| Crystal | Symmetry | Case | Theory | Remark | Result |
|---|---|---|---|---|---|
| reactant complex of the gas-phase oxidative addition Rh(acac) + H2O → RhH(acac)(OH) | - | triplet; acac: acetylacetonate | r2SCAN-D4//ωB97X-D3(BJ) | not checked against measurements; a ground state's spin is unsure | ΔH(298 K) relative to separated reactants -70.6 kJ/mol |
| amorphous In-Zn oxide (In:Zn = 1:1) | - | Zn atom (neighbours O at 1.82, 1.85 and 1.91 Å; nearest metal Zn at 2.94 Å; 3.29 Å from the defect) at an O vacancy (charge +2; the missing O was bonded to 3 In and 1 Zn; nearest metals Zn at 2.1 Å, In at 2.4 Å, In at 2.6 Å, In at 2.7 Å and Zn at 2.8 Å) | r²SCAN | not checked against measurements; a learned potential made the glass; without the cell's charged background, about 0.2 eV higher per unit of positive charge; with the core hole its sign may differ | initial-state Zn 1s binding energy relative to the average for zinc in the defect-free film 0.66 eV; initial-state contribution to the Zn 1s binding energy shift, referenced to the same atom with no defect present 0.31 eV |
| Al | Fm-3m | O trapped at a vacancy, vacancies in equilibrium, under 1 bar of O2, if no compound forms | RPBE on rescaled r2SCAN geometries | not checked against measurements; beyond the dilute limit, so only a formal value | log10 of the oxygen solubility (atoms per host atom) at 100 °C 29.4; log10 of the oxygen solubility (atoms per host atom) at 400 °C 14.6; log10 of the oxygen solubility (atoms per host atom) at 800 °C 7.8 |
| (001)-oriented polar orthorhombic Hf0.5Zr0.5O2 (space group Pca2_1) between short-circuited (110)-oriented tungsten electrodes | - | 8 cation planes thick, ordered alloy, bcc W strained to fit the film, abrupt single-domain model, polarization counted from cubic fluorite, with 1/2 N added for each outermost cation at its top interface, polarized toward the top interface, planes counted from the interface that the polarization points away from | r2SCAN+rVV10 | not checked against measurements | average cation Bader charge in cation layer 1 2.45 e; average cation Bader charge in cation layer 2 2.67 e; average cation Bader charge in cation layer 3 2.67 e; average cation Bader charge in cation layer 4 2.67 e; average cation Bader charge in cation layer 5 2.67 e; average cation Bader charge in cation layer 6 2.67 e |
| non-crystalline Si3N4 with 4.3 surface NH2 and 4.3 surface NH per square nanometer | - | reaction [C4H10O3Si]H* + Hf(NMe2)4 → [C4H10O3Si]Hf(NMe2)3* + HNMe2 (Hf(NMe2)4 = tetrakis(dimethylamido)hafnium) at a full inhibitor layer of butyltrihydroxysilane (bound by Si(nBu)(OH)3 + NH2* → SiC4H11O3* + NH3; 3.4 per nm²), less one molecule per cell,, 1.16 nm² cell | rev-vdW-DF2//r2SCAN+rVV10 | not checked against measurements; its edge-sharing tetrahedra may be unusually reactive; one patch of a glass that a learned potential made; the reference layer relaxed to a lower form; the slab has a lower form | energy of the adsorbed products relative to the separated reactants -1.66 eV |
| GaAs | - | (As_Ga–H_i) defect complex, in its lowest form at each charge | HSE | - | hydrostatic strain-induced shift in formation energy for charge state q = -1 at ΔV/V = -1.5%, with E_F at the valence band maximum 94 meV; hydrostatic strain-induced shift in formation energy for charge state q = -1 at ΔV/V = +1.5%, with E_F at the valence band maximum -96 meV; change in defect formation energy at -2% biaxial strain in the (001) plane, most favorable orientation, charge state -1, Fermi level at the VBM 29 meV; change in defect formation energy at +2% biaxial strain in the (001) plane, most favorable orientation, charge state -1, Fermi level at the VBM -314 meV; formation enthalpy change of the defect in charge state -1 with uniaxial loading along [110] to -1% strain, preferred orientation, Fermi energy at the valence-band edge -35 meV; formation enthalpy change of the defect in charge state -1 with uniaxial loading along [110] to +1% strain, preferred orientation, Fermi energy at the valence-band edge -79 meV |
| isolated neutral S–Xe atom pair | - | lowest electronic state found, head-on collision, by centre-of-mass energy | scalar-relativistic LDA | not checked against measurements | minimum internuclear distance at a collision energy of 1000 eV 0.584 Å; minimum internuclear distance at a collision energy of 3000 eV 0.3919 Å |
| hydrolysis of Si(OH)3–NHBH2 (a cluster mimicking SiBN) at the Si–N bond promoted by H3PO4(aq) | - | 3 further explicit waters, etchant at 1 mol/L, direct path with no adduct | r2SCAN-D4/SMD//B3LYP-D4 | this method missed its lab check | free energy of the pre-reaction complex with respect to the isolated reactants at 25 °C 14.6 kJ/mol; Gibbs free energy of the transition state (Si–O formation, Si–N cleavage) relative to the separated reactants at 25 °C 91.7 kJ/mol; Gibbs free energy of the product complex relative to the separated reactants at 25 °C -22.9 kJ/mol |
| the reaction Cu(dmap)2* → Cu(CH3N(CH3)CH2C(CH3)O)(dmap)* + H* on Al-terminated θ-CuAl2(001) | - | dmap: 1-dimethylamino-2-propoxide | harmonic transition-state theory on rev-vdW-DF2 | this method missed its lab check on barriers; the barrier may be too low, as DFT didn't follow the whole path | log10 of the forward rate constant in s⁻¹ at 200 °C 2.2; log10 of the forward rate constant in s⁻¹ at 300 °C 4.2; log10 of the forward rate constant in s⁻¹ at 400 °C 5.6; log10 of the reactive sticking probability at 300 °C 0.0 |
| a Ga dangling bond (backed by three N) near the interface of Si3N4 on the polar faces of GaN | - | 0.6 Å into the GaN from interface 1, the Ga face, (0001), of GaN against Si3N4, total charge 0, reaction: Ga• + H2 → Ga-H + H | RPBE | one path at one site in one model; the released atom ends up bonded, not free; the H2 is bound to the site; not checked against measurements | forward activation energy 0.70 eV; activation energy for the reverse reaction, E_a,r 1.31 eV; reaction energy -0.61 eV |
| gaseous WH2⁺ | - | sextet, rearranged, cation of: tungsten dihydride | r2SCAN-D4//ωB97X-D3(BJ) | - | electronic energy of the S = 3/2 state relative to the S = 5/2 state 0.29 eV |
| gas-phase dissociative electron attachment e⁻ + Hhfac → hfac + H⁻ | - | parent molecule: hexafluoroacetylacetone (enol), hfac: the neutral radical of the hexafluoroacetylacetonato ligand | r2SCAN-D4//ωB97X-D3(BJ) | not checked against measurements | thermochemical threshold at 0 K 3.43 eV |
| hydroxylated (-111) surface of monoclinic ZrO2, with 4.5 bridging OH groups per nm² | - | reaction O-H* + Ru(tmm)(CO)3 → O-Ru(CO)3(tmm·H)* (Ru(tmm)(CO)3 = tricarbonyl(trimethylenemethane)ruthenium) at a full inhibitor layer of bis(dimethylamino)dimethylsilane (bound by SiMe2(NMe2)2 + H* → SiC4H12N* + C2H7N; 2.3 per nm²), 1.33 nm² cell | HSE06-D3(BJ)//r2SCAN+rVV10 | not checked against measurements; from a constrained structure, not a true saddle; other bonds change too; the reference layer relaxed to a lower form | transition-state energy relative to the separated reactants 3.96 eV; activation barrier from the adsorbed state 4.39 eV; change in transition-state energy due to the inhibitor (inhibited − uninhibited, most favorable site on each) 3.77 eV |
| EtOH adsorbed on bare GaN(10-10) | - | coverage 1.01 per nm², reacted: split into C2H5O (on Ga) and H (on N), 1 O-H bond opened | rev-vdW-DF2//r2SCAN+rVV10 | not checked against measurements; other products may be lower | reactive adsorption energy from the gas (negative if exothermic) -2.28 eV |
| gas-phase ion-pair formation e⁻ + Si(OMe)3(O2CH) → Si(OMe)3⁺ + O2CH⁻ + e⁻ | - | - | ωB97M-V//ωB97X-D3(BJ) | not checked against measurements | thermochemical threshold at 0 K 8.07 eV |
| AlMe2Cl adsorbed on Si(111), with one OH on each top Si atom | - | coverage 0.87 per nm², intact | r2SCAN+rVV10 | an idealized termination | length of the shortest adsorbate-to-surface Al-O bond 1.89 Å; length of the shortest O-H···Cl H-bond, measured from the surface H atom to the acceptor 2.15 Å; largest Δd(Al-Cl) on adsorption 0.122 Å; largest Δd(Al-C) on adsorption 0.017 Å |
| wurtzite-type AlN with zinc substituted on 6.25% and molybdenum on 2.08% of the cation sites | - | stress-free, one quasi-random Al44Zn3MoN48 cell | r2SCAN+rVV10 | - | average effective coordination number of Al 4.0; mean Al bond length 1.888 Å; average effective coordination number of Zn 3.9; mean Zn bond length 2.013 Å; average effective coordination number of Mo 4.0; mean Mo bond length 1.868 Å |
| SiH3F_ad → SiH2F_ad + H_ad on δ-Ni2Si (100) (Ni-terminated, axes b < a < c) | - | - | rev-vdW-DF2 | it probably has a faster way to split | r(Si···H) of the scissile bond in the transition structure 2.23 Å; magnitude of the TS imaginary frequency with the slab atoms held fixed 451 1/cm; net Bader charge on the adsorbate in the activated complex 0.02 e; ΔZPE‡ (forward) -0.05 eV |
| solution-phase reaction H2O2 + Ga(OH)2(OGa(OH)2(H2O))(H2O) → Ga(OH)2(OOH)(H2O) + Ga(OH)3(H2O) (H2O solvent) | - | undissociated molecules at 1 mol/L in pure water, no explicit solvent | ωB97M-V/SMD//B3LYP-D4 | checked against only a few measurements | ΔG_rxn at 25 °C 47.5 kJ/mol; ΔE_elec of reaction 59.3 kJ/mol |
| cyclo[CCH(O)CHCHCHCH2]_ad + O_ad → cyclo[CCH(O)CHCHCHCH]_ad + OH_ad on the (211) surface of Rh | - | - | optB88-vdW//rev-vdW-DF2 | not checked against measurements | ΔE of reaction with adsorbates at infinite separation -0.38 eV |
| a-TiO2 (4.1 OH/nm²) | - | reaction O-H* + Hf(NMe2)4 → O-Hf(NMe2)3* + HNMe2 (Hf(NMe2)4 = tetrakis(dimethylamido)hafnium) at a full inhibitor layer of 3-hexyne (bound by hexyne + H* → C6H11*; 2.7 per nm²), less one molecule per cell,, 1.46 nm² cell, gas at 10 Pa | transition-state theory on rev-vdW-DF2//r2SCAN+rVV10 | not checked against measurements; from a constrained structure, not a true saddle; one patch of a glass that a learned potential made; the top may be a constrained point on the way into the layer; with estimated vibrations | Arrhenius activation energy referenced to the adsorbed state at 250 °C 0.49 eV; log10[k(250 °C)/s⁻¹] for the adsorbed precursor state reacting 7.3; log10 of the backward rate constant (s⁻¹) at 250 °C -1.5; base-10 logarithm of the reactive sticking coefficient, 250 °C -6.1 |
| Pca2₁ Hf0.5Zr0.5O2 with 6.25% Y on cation sites, compensated by vacancies on 1.56% of O sites | - | clamped to the polar phase's (111) plane at +1% biaxial strain, in its own lowest orientation, one quasi-random Hf15Zr15Y2O63 cell | GGA-PBEsol | not checked against measurements | ΔE relative to the polar Pca2_1 film 0.0 meV per formula unit |
| gas-phase reaction Fe(C6H6)(chd) → Fe(chd) + C6H6 | - | chd: 1,3-cyclohexadiene | PBE0-D3(BJ) | - | shortest Fe-C bond to the ligand that leaves, measured in the reactant before dissociation 2.048 Å; longest Fe-C bond length to the leaving ligand in the reactant 2.078 Å; total WMBO to the leaving ligand 1.82; Bader fragment charge of the leaving ligand before dissociation -0.26 e; electronic dissociation energy to frozen fragments 237 kJ/mol |
| 4H-SiC | - | Pt_Si center, on the 2b site with 4 C neighbours at a mean 1.89 Å | DD-RSH-CAM | - | zero-phonon line energy E_ZPL for capture of a hole by the defect with charge -1 1.80 eV; reorganisation energy λ for hole capture by a centre of charge -1 0.29 eV; ⟨ħω⟩ (h⁺ capture, initial q = -1) 89 meV; lower bound on the Huang–Rhys factor S for hole capture in charge state -1 3.3; ΔE_b (classical, nonradiative hole capture, q = -1) 1.96 eV; peak emission energy E_em for hole capture at charge -1 (if radiative) 1.51 eV |